Simulation summary

[SevenNet-0 (machine-learned potential)] In2PSb (space group P-4m2): bulk modulus = 41 GPa